formula, case, method, remark, absolute gallium-71 quadrupolar coupling C_Q averaged over all gallium atoms [MHz], ⁷¹Ga QCC C_Q (mean magnitude over the 41 atoms with oxygen coordination number 4) [MHz], ⁷¹Ga QCC C_Q (mean magnitude over the 16 atoms with oxygen coordination number 5) [MHz], ⁷¹Ga QCC C_Q (mean magnitude over the 3 atoms with oxygen coordination number 6) [MHz]
amorphous Ga-Zn-O with Ga:Zn = 5:1, "60 Ga atoms, defect-free, quenched sample 7", HSE06 on r2SCAN geometries, such values missed their lab check; a learned potential made the glass, 17.5, 16.9, 17.9, 22.5